DFT results

- TlLa3S6 in Cmc21: r2SCAN+rVV10 Tl 6s electron count per atom (filled states) 1.2, occupied Tl 6s band center relative to the valence band maximum -6.32 eV, Tl 6p electron count per atom (filled states) 1.5, La 5d electron count per atom (filled states) 1.7, La 4f electron count per atom (filled states) 0.2, occupied La 4f band center relative to the valence band maximum -1.01 eV